| Formula | Symmetry | System | Method | Remark | Result |
|---|---|---|---|---|---|
| Na2NiSnTe4 | I-4 | - | r2SCAN+rVV10 | - | mean atomic volume 30.2 Å³ per atom |
| hexagonal Ir3Nb | P63/mmc | - | DFT-LDA | doubtful: it includes the strain energy of another functional's geometry | ΔEf -0.64 eV atom⁻¹ |
| trigonal CdHgMn2Te4 | P3m1 | in the unit cell of CdHgZn2Te4 | AM05 | - | electronic density of states near the Fermi level (within about 0.2 eV) 0.207 states/eV per atom; spin polarization near the Fermi level -79.57 %; largest local magnetic moment (spin contribution) 4.295 μ_B |
| rhombohedral AlCdPS | R3m | - | AK13 | - | hole effective mass (harmonic mean over directions) 0.507 mₑ |
| Pb3ZnSeTe3 | Cm | - | r²SCAN | doubtful | one-third of the trace of the high-frequency dielectric tensor 12.97; n∞ (orientational average) 3.602 |
| pyrochlore Lu2Zr2O7 | Fd-3m | - | r²SCAN | - | theoretical band-gap energy 2.82 eV |
| WRu2Zn | Fm-3m | at 5 GPa | r²SCAN | - | electronic density of states near the Fermi level (within about 0.2 eV) 0.119 states/eV per atom |
| tetragonal MoPt | P4/mmm | - | v2-sregTM | - | theoretical band-gap energy 0.00 eV |